Calculated properties

iron cobalt boride Fe5Co3B4 (space group Cm, #8), Mn substituting for Fe (Mn_Fe) (site 4 of 5), site fraction 1/15 by r2SCAN -> unit-cell parameter a 7.146 Å, cell length b 4.197 Å, c-axis lattice parameter 7.168 Å, average distance from the dopant site to its 15 nearest neighbors 2.496 Å, change in cell volume per atom 0.390 %
ordered In0.125Ga0.875P (space group R3m, #160) by r2SCAN -> unit-cell parameter a 3.892 Å, c-axis lattice parameter 76.50 Å
cobalt silicide Co4Si5 (space group P21/m, #11), Fe substituting for Co (Fe_Co) (site 1 of 4), site fraction 1/16 by r2SCAN -> unit-cell parameter a 5.556 Å, cell length b 3.358 Å, c-axis lattice parameter 11.65 Å, average distance from the dopant site to its 6 nearest neighbors 2.273 Å, change in cell volume per atom 0.128 %
NaTl3Cu4Te2O12 (space group C2/m), Zn substituting for Tl (site 2 of 2), 1 in 6 by r2SCAN (remark: not the ground state) -> unit-cell parameter a 12.91 Å, cell length b 9.346 Å, c-axis lattice parameter 5.306 Å, average distance from the dopant site to its 6 nearest neighbors 2.287 Å, change in cell volume per atom 0.005 %
intermetallic Zr2AuZn (space group P4/mmm, #123) by r2SCAN -> unit-cell parameter a 3.131 Å, c-axis lattice parameter 7.748 Å, theoretical density 9.721 g/cm³, average nearest-neighbor distance 2.922 Å, smallest interatomic separation 2.901 Å
zirconium iron phosphide ZrFe4P2 (space group P42/mnm, #136) by PBEsol -> unit-cell parameter a 6.809 Å, c-axis lattice parameter 3.511 Å
barium gold antimonide Ba2AuSb (space group P4/mmm, #123), Sr substituting for Ba (Sr_Ba), 12.5% Sr doping by r2SCAN -> unit-cell parameter a 5.776 Å, c-axis lattice parameter 4.176 Å, average distance from the dopant site to its 8 nearest neighbors 3.478 Å, change in cell volume per atom -1.701 %
lanthanum platinum arsenide LaPtAs (space group P-6m2, #187) by r2SCAN -> unit-cell parameter a 4.365 Å, c-axis lattice parameter 4.102 Å, theoretical density 10.03 g/cm³, average nearest-neighbor distance 2.763 Å, smallest interatomic separation 2.520 Å